Simulation summary

N₂ on alpha-cristobalite SiO₂(101) bearing 4.9 surface F per nm² (molecularly adsorbed at 0.61 per nm²) was studied in r2SCAN+rVV10, where its shortest non-bonded adsorbate N to surface Si distance equals 3.52 angstrom and its largest-magnitude change in N-N bond length on adsorption (signed) equals 0.000 angstrom.